[GW (G₀W₀@PBE)] trigonal zinc silicon nitride in P3m1, #156: calculated band gap = 1.74 eV
[DFT (r2SCAN)] RhIrAl2 in P4/mmm, on the lattice of RhCoAl2 (remark: without LO-TO splitting): highest zone-center phonon = 488 cm-1
[WC] orthorhombic ordered Zr0.5Hf0.5Cu in Pmma, #51 (remark: doubtful: the k-mesh, or the interpolation on it, may be too coarse): density of states at the Fermi level = 0.958 states/eV per atom
[DFT (LDA)] tetragonal MnPtNi6 in P4/mmm, #123, P = 20 GPa: magnetic moment = 0.67 μB/atom